Calculated properties

hydroxylated monoclinic ZrO2(-111), with 4.5 bridging OH per nm², O atom (bonded to H and C; donating an H bond to O) of intact adsorbed EtCOOH, coverage 0.75 per nm² by r2SCAN on r2SCAN+rVV10 geometries (remark: at best metastable, as a reacted form is lower; a bond of the surface opens) => ground-state Bader charge of O -1.25 e, q_Bader(O) with the core hole (hole charge included) -0.71 e, ΔN_Bader of the adsorbate (core-hole state minus ground state, overestimates charge transfer) 0.17
baddeleyite-type HfO₂, Ta_Hf-S_O associate, charge +1, on the O site with 3 Hf at 2.04 to 2.14 Å by r2SCAN => partial charge q from Bader analysis of one O atom 2.2 Å away from the defect center, the lower in signed value of 2 types there -1.33 e, O Bader charge averaged over 2 atoms of the type with the higher signed value among 2 types 2.2 Å from the defect center -1.26 e, Bader partial charge q on one oxygen atom lying 2.3 Å from the defect center -1.32 e, Bader partial charge q on one oxygen atom lying 2.9 Å from the defect center -1.31 e, partial charge q from Bader analysis of one Hf atom 3.0 Å away from the defect center, the lower in signed value of 2 types there 2.59 e, Bader charge of one Hf atom 3.0 Å from the defect center (higher value of the 2 types at that distance) 2.65 e
zircon (ZrSiO₄), V_Si-P_Si associate, charge -3 by r2SCAN => Bader partial charge q on one oxygen atom lying 1.8 Å from the defect center -1.49 e, Bader partial charge q on one oxygen atom lying 1.9 Å from the defect center -1.16 e, mean Bader charge per atom for 2 O atoms lying 2.1 Å from the defect center -1.50 e, mean Bader charge per atom for 2 O atoms lying 2.2 Å from the defect center -1.16 e, Bader partial charge q on one zirconium atom lying 2.6 Å from the defect center 2.70 e, Bader partial charge q on one zirconium atom lying 2.8 Å from the defect center 2.65 e
alpha-Al₂O₃, Si_Al-La_Al associate, charge +1, atom: O with 1 Si at 1.84 Å, 2 Al at 1.85 to 1.92 Å and 1 La at 2.52 Å, 1.8 Å from the defect by r2SCAN => ground-state Bader charge of O -1.62 e, shift in the QTAIM atomic charge of O from its value in the defect-free crystal 0.05 e